First-principles data

According to DFT-r2SCAN, wurtzite CdS [P63mc] (remark: doubtful: it includes the strain energy of another functional's geometry) has a total energy with respect to the R3m structure (form 1) of -1.22 meV/atom.
According to TPSS, 15R-zinc monosulfide (R3m starting geometry (form 2)) (remark: doubtful: it includes the strain energy of another functional's geometry) has a total energy with respect to the R3m structure (form 1) of 0.030 meV/atom.